compound  method  remark  0 K thermochemical limit for the reaction [eV]
gas-phase dissociative ionization e⁻ + SiCl3(NEtMe) → SiCl3⁺ + NEtMe + 2 e⁻  PBE0-D3(BJ)//ωB97X-D3(BJ)  not checked against measurements  11.88
the gas-phase ion-pair formation e⁻ + SnCl2(NH2)2 → SnCl2(NH2)⁺ + NH2⁻ + e⁻  CCSD(T)//ωB97X-D3(BJ)  not checked against measurements  10.38